{"compound": "InGaZnO4 in a low-density amorphous state at 5.24 g/cm³", "system": "In atom (with a share of the trapped electrons; neighbours O at 2.11, 2.12, 2.15 and 2.42 Å; nearest metal Zn at 2.73 Å; 1.71 Å from the defect) at an O vacancy (charge 0; the missing O was bonded to 2 In and 2 Zn; nearest metals In at 1.7 Å, Zn at 1.9 Å, In at 2.1 Å, Zn at 2.1 Å and Ga at 3.4 Å)", "method": "LAK on r2SCAN geometries", "remark": "such values missed their lab check, which had only other elements; a learned potential made the glass", "quadrupole coupling C_Q of ¹¹⁵In [MHz]": -283, "field-gradient asymmetry η": 0.48}